Q: What does vdW-DF-cx give for a thin film exposing the (110) face of Ru3Ir2NiAl2 (approximately 8 Å thick, indexed in the unit cell of the ordered structure)?
A: The E_vac − E_F is 5.16 eV.

Task: estimate the LDA result for the (10-10) surface of TiPd2In (space group P63/mmc) (11.4 Å film).
Answer: E_vac − E_F 4.63 eV

Q: What does r2SCAN give for the La5PtZn4(110) surface (space group P4/mmm) (10.5 Å thick film)?
A: The E_vac − E_F is 2.86 eV.

Q: What does TM give for the Cu2P(111) surface (space group Fm-3m) (6.2 Å thick film)?
A: The E_vac − E_F is 5.07 eV.